At the HISS level, one N atom replacing one O atom in a-InGaZnO4 at a reduced density of 5.24 g/cm³ (at an O site originally bonded to Zn at 1.86 Å, Zn at 1.89 Å, In at 2.05 Å) (remark: a learned potential made the glass; not checked against measurements, and a related check on crystals missed; a single hole may be bound too weakly; one site in one model) shows a (+/0) donor level below the conduction band of 1.93 eV, a (0/-) acceptor level below the conduction band of 0.67 eV, a (+/0) donor level above the valence band of 1.54 eV and a (0/-) acceptor level above the valence band of 2.80 eV.